DFT results

In6Ga6AsP2Sb9 (space group P1)
functional: DFT (PBEsol)
formation energy referenced to the Cm phases of In2Ga2AsSb3 and In2Ga2PSb3: 0.093 meV per atom